First-principles data

1. R-3m RbLaSe2(10-14) on F-43m ZnTe(110): r²SCAN+rVV10 with HSE06 band edges valence band step from ZnTe to RbLaSe2 -0.760 eV, conduction band step from ZnTe to RbLaSe2 0.0765 eV
2. trigonal Hf2N2S (0001)/rhombohedral InSe (0001) heterojunction: r²SCAN+rVV10 with HSE06 band edges valence band step from InSe to Hf2N2S -0.379 eV, conduction band step from InSe to Hf2N2S 0.247 eV
3. α-Mg3Sb2 (0001)/TiO2 (112) (I41/amd) heterojunction: r²SCAN+rVV10 with HSE06 band edges valence band step from TiO2 to Mg3Sb2 3.77 eV, conduction band step from TiO2 to Mg3Sb2 0.700 eV
4. R-3m BaGeF6(11-20) on R-3m GeSb2Te4(0001): r²SCAN+rVV10 with HSE06 band edges valence band step from GeSb2Te4 to BaGeF6 -5.79 eV, conduction band step from GeSb2Te4 to BaGeF6 2.54 eV
5. rhombohedral BaTiF6 (01-12)/ferroelectric orthorhombic HfO2 (110) heterojunction, coincidence cell 2: r²SCAN+rVV10 with HSE06 band edges valence band step from HfO2 to BaTiF6 -2.33 eV, conduction band step from HfO2 to BaTiF6 -1.73 eV
6. tetragonal BaZrN2 (001)/orthorhombic BaTiO3 (100) heterojunction, coincidence cell 3: r²SCAN+rVV10 with HSE06 band edges valence band step from BaTiO3 to BaZrN2 2.94 eV, conduction band step from BaTiO3 to BaZrN2 1.41 eV
7. perovskite GdScO3 (100)/cubic BP (110) heterojunction: r²SCAN+rVV10 with HSE06 band edges (remark: 4f levels left out) valence band step from BP to GdScO3 -3.11 eV, conduction band step from BP to GdScO3 1.22 eV
8. cation-ordered rock-salt Li3NbO4 (100)/cubic InP (100) heterojunction, coincidence cell 2: r²SCAN+rVV10 with HSE06 band edges valence band step from InP to Li3NbO4 -3.16 eV, conduction band step from InP to Li3NbO4 0.940 eV
9. Pm-3m ScF3(110) on F-43m CdTe(110): r²SCAN+rVV10 with HSE06 band edges valence band step from CdTe to ScF3 -5.90 eV, conduction band step from CdTe to ScF3 1.60 eV
10. TiO2 (112) (I41/amd)/tetragonal SrWO4 (001) heterojunction: r²SCAN+rVV10 with HSE06 band edges valence band step from SrWO4 to TiO2 0.761 eV, conduction band step from SrWO4 to TiO2 -1.60 eV
11. Pnma Sb2S3(100) on P-4m2 InGaAs2(001) [zincblende (100)]: r²SCAN+rVV10 with HSE06 band edges valence band step from InGaAs2 to Sb2S3 -1.60 eV, conduction band step from InGaAs2 to Sb2S3 -0.378 eV
12. trigonal La2O3 (0001)/rhombohedral Ba3Nb2O8 (0001) heterojunction: r²SCAN+rVV10 with HSE06 band edges valence band step from Ba3Nb2O8 to La2O3 0.909 eV, conduction band step from Ba3Nb2O8 to La2O3 -0.00695 eV
13. rhombohedral RbLaO2 (10-11)/trigonal Pr2O2S (0001) heterojunction, coincidence cell 2: r²SCAN+rVV10 with HSE06 band edges (remark: 4f levels left out) valence band step from Pr2O2S to RbLaO2 -0.674 eV, conduction band step from Pr2O2S to RbLaO2 0.195 eV
14. F-43m ScPtSb(110) on I-42d CuInS2(110): r²SCAN+rVV10 with HSE06 band edges valence band step from CuInS2 to ScPtSb 0.987 eV, conduction band step from CuInS2 to ScPtSb 0.576 eV
15. Cmce LaOS(110) on P21/m V2O5(001): r²SCAN+rVV10 with HSE06 band edges valence band step from V2O5 to LaOS 2.43 eV, conduction band step from V2O5 to LaOS 2.11 eV
16. Ia-3 Sc2O3(100) on P42/mcm AgTaF6(001): r²SCAN+rVV10 with HSE06 band edges valence band step from AgTaF6 to Sc2O3 0.666 eV, conduction band step from AgTaF6 to Sc2O3 1.15 eV
17. cubic Si (110)/tetragonal CuInS2 (110) heterojunction: r²SCAN+rVV10 with HSE06 band edges valence band step from CuInS2 to Si 0.422 eV, conduction band step from CuInS2 to Si 0.349 eV [measured: the interface of Si with CuInS2: valence band offset 0.08 eV (in size, core-level XPS)]
18. zinc-blende ZnTe (110)/cubic AlAs (100) heterojunction: r²SCAN+rVV10 with HSE06 band edges valence band step from AlAs to ZnTe 0.117 eV, conduction band step from AlAs to ZnTe 0.171 eV
19. Pnma PbCl2(100) on Fd-3m Ge(100): r²SCAN+rVV10 with HSE06 band edges valence band step from Ge to PbCl2 -2.85 eV, conduction band step from Ge to PbCl2 0.741 eV
20. cubic MgRh2O4 (110)/zinc-blende ZnTe (110) heterojunction: r²SCAN+rVV10 with HSE06 band edges valence band step from ZnTe to MgRh2O4 -0.752 eV, conduction band step from ZnTe to MgRh2O4 0.331 eV
21. trigonal Hf2N2S (0001)/orthorhombic RuAs2 (010) heterojunction: r²SCAN+rVV10 with HSE06 band edges valence band step from RuAs2 to Hf2N2S -0.737 eV, conduction band step from RuAs2 to Hf2N2S 0.0147 eV
22. TiO2 (101) (I41/amd)/ε-GaSe (0001) heterojunction: r²SCAN+rVV10 with HSE06 band edges valence band step from GaSe to TiO2 -2.91 eV, conduction band step from GaSe to TiO2 -1.10 eV
23. Amm2 BaTiO3(100) on Pm-3m Mg3NF3(100): r²SCAN+rVV10 with HSE06 band edges valence band step from Mg3NF3 to BaTiO3 0.0344 eV, conduction band step from Mg3NF3 to BaTiO3 -1.93 eV
24. F-43m TiPtGe(110) on F-43m ZnTe(110): r²SCAN+rVV10 with HSE06 band edges valence band step from ZnTe to TiPtGe 0.743 eV, conduction band step from ZnTe to TiPtGe 0.213 eV
25. orthorhombic GeS (100)/hexagonal Al5C3N (0001) heterojunction: r²SCAN+rVV10 with HSE06 band edges valence band step from Al5C3N to GeS -0.155 eV, conduction band step from Al5C3N to GeS -0.768 eV
26. trigonal Ge2Sb2Te5 (0001)/hexagonal InN (0001)A heterojunction: r²SCAN+rVV10 with HSE06 band edges valence band step from InN to Ge2Sb2Te5 1.53 eV, conduction band step from InN to Ge2Sb2Te5 1.18 eV
27. tetragonal Zn3P2 (100)/tetragonal SnO2 (100) heterojunction: r²SCAN+rVV10 with HSE06 band edges valence band step from SnO2 to Zn3P2 3.04 eV, conduction band step from SnO2 to Zn3P2 1.36 eV
28. F-43m ZnS(110) on Fm-3m NaI(110), fit 3: r²SCAN+rVV10 with HSE06 band edges valence band step from NaI to ZnS -0.0402 eV, conduction band step from NaI to ZnS -1.10 eV
29. P212121 BaSiO3(001) on P42/mnm TiO2(101): r²SCAN+rVV10 with HSE06 band edges valence band step from TiO2 to BaSiO3 -1.62 eV, conduction band step from TiO2 to BaSiO3 1.47 eV
30. cubic SrZrO3 (100)/2H-AgAlO2 (10-10) heterojunction, coincidence cell 2: r²SCAN+rVV10 with HSE06 band edges valence band step from AgAlO2 to SrZrO3 0.260 eV, conduction band step from AgAlO2 to SrZrO3 2.23 eV
31. trigonal BiPO4 (0001)/rhombohedral InSe (0001) heterojunction: r²SCAN+rVV10 with HSE06 band edges valence band step from InSe to BiPO4 -2.03 eV, conduction band step from InSe to BiPO4 1.93 eV
32. rhombohedral RbLaSe2 (0001)/hexagonal BN (0001) heterojunction: r²SCAN+rVV10 with HSE06 band edges valence band step from BN to RbLaSe2 4.22 eV, conduction band step from BN to RbLaSe2 1.57 eV